{"compound": "orthorhombic Mo2O8P", "space_group": "P2_12_12_1, No. 19", "method": "r²SCAN+U", "states at the Fermi level [per eV per atom]": 0.068}
{"compound": "tetragonal Ni14NbHf", "space_group": "P4/mmm, No. 123", "method": "DFT (r2SCAN)", "states at the Fermi level [per eV per atom]": 0.69}
{"compound": "tetragonal FeMoTi2", "space_group": "P4/mmm, No. 123", "method": "DFT (r2SCAN)", "states at the Fermi level [per eV per atom]": 1.06}
{"compound": "hexagonal In3FeY3Ge2", "space_group": "P-62m, No. 189", "method": "DFT (r2SCAN)", "states at the Fermi level [per eV per atom]": 0.32}